Calculated properties

| Compound | System | Functional | Remark | Dopant segregation energy relative to the middle of the slab (negative = favorable) [eV per Gd] |
|---|---|---|---|---|
| freestanding HfO2 membrane with (001) faces and 6 cation layers, derived from the antipolar orthorhombic Pbca polymorph | bare slab with 2 Gd replacing surface-layer Hf and 1 oxygen vacancy per 52 Å² in-plane cell, indices in the 10.0 × 5.2 × 5.0 Å basis | LDA on r2SCAN+rVV10 geometries | the same calculation in r2SCAN+rVV10 missed its lab check; includes a rearrangement of a face with the dopants in the middle | -0.651 |